Computed values

| compound | symmetry | system | theory | remark | result |
|---|---|---|---|---|---|
| hexagonal lutetium monosulfide | P6₃/mmc | - | BEEF-vdW | - | density of states within about 0.2 eV of the Fermi level 0.278 states/eV per atom |
| RbFeO6I | P312 | at 20 GPa | GGA-PBEsol | doubtful: it relaxed to a cell whose proportions differ from the given one's by over 8% | net moment 0.2 μB/atom |